Calculated properties

## InGa3PSb3 (P3m1, No. 156), [1-100] axis strained uniaxially by -1%
DFT (PBEsol) results
volume: 27.7 Å³/atom

## AgSrCO3F (P-6m2, No. 187)
DFT-LDA results
remark: without LO-TO splitting
highest zone-center phonon: 1401 cm-1

## Ga3AlAs2Sb2 (Pmm2, No. 25)
DFT (PBEsol) results
volume: 25.6 Å³/atom

## BaMnSnSb (Cmcm, No. 63)
DFT (r2SCAN) results
lattice constant a: 5.016 Å
lattice constant b: 18.68 Å
lattice constant c: 5.156 Å
density: 5.951 g/cm³
mean distance to the nearest neighbour: 2.987 Å
mean distance from Ba to its 17 nearest neighbours: 3.900 Å